With r2SCAN molecular dynamics, we obtain for the recoil ejection of F from the surface of Si(100)-(2×1), with one OH and one H on each dimer, and every OH on the same side of the row, then modified (OH replaced by F: 0.8 per nm²) (kick along the outward normal to the F atom, which has 1 F-Si bond to the surface and lies 0.59 Å below the highest atom, 1.18 nm² cell at 0 K, one trajectory after a recoil of 6.737 eV) a potential energy gain after 6.8 fs of 1.49 eV, a potential energy gain after 14.87 fs of 3.08 eV, a potential energy gain after 23.87 fs of 4.15 eV, a potential energy gain after 34.37 fs of 4.89 eV, a potential energy gain after 49.37 fs of 5.40 eV and a potential energy gain after 64.37 fs of 5.49 eV.